Ti diffusion along the coincidence interface of Ir(111) with Ti-terminated TiN(111), matched at 16:13 surface cells, rotated by 13.9°, TiN strained by 0.8% and 0.8% / RPBE (remark: the same calculation in r2SCAN missed its lab check; an idealized interface; metastable, as the host can rebuild around the defect) / Em of the Ti–vacancy complex on Ir sites, ∥ [-101] 2.46 eV / Em of the Ti–vacancy complex on Ir sites, ∥ [1-21] 2.46 eV